DFT results

According to HSE06 hybrid DFT, Ac4 F8 Hf3 Ni4 Sn4 in P3m1 has a volume per atom of 18.6 Å^3/atom.
According to r2SCAN meta-GGA, Mn2 Ni1 Si3 in P2_12_12_1 has a rigidity modulus of 101 GPa and a tensile modulus of 253 GPa.
According to r2SCAN meta-GGA, Hf3 N5 Ti1 in C2/m has a volume per atom of 12.2 Å^3/atom.
According to r2SCAN+rVV10, Ba3 Bi1 Cs1 Pb1(001) surface in Pmc2_1 (remark: may be polar) has an E_surf of 0.47 J/m².
At the r2SCAN+rVV10 level, Bi2 Hf2 Si3 in P2_1/m shows a density ρ of 9.13 g/cm^3, a formation energy ΔEcp relative to the most competing phases of 272 meV atom⁻¹, a crystal binding energy relative to isolated atoms of 4.94 eV atom⁻¹ and a density of states at the Fermi level of 0.42 per eV per atom.
At the r2SCAN meta-GGA level, Au1 Ir1 O4 in C2/m shows a volume per atom of 13.1 Å^3/atom.
According to r2SCAN meta-GGA, N5 Sc3 W1 in C2/m has an enthalpy of formation of -1.59 eV atom⁻¹.
According to r2SCAN meta-GGA, Au3IrOF4 in Cmmm has a largest site-resolved magnetic moment of 0.54 μB, a magnetization of 0.00 T, an absolute value of the spin polarization at EF of 0.00 % and a min(E_non-FM) − EFM of -47 meV per magnetic atom.